DFT results

Task: estimate the GGA-PBEsol result for the solute Si on the (111) surface of Co [Fm-3m] (unreconstructed, with the B step (close-packed, with a triangular microfacet), on the vicinal (332) surface with terraces 11.3 Å wide, one Si per 7.3 Å of step, with Si in place of a step-edge Co atom).
Answer: atomic magnetic moment of silicon 0.1 Bohr magnetons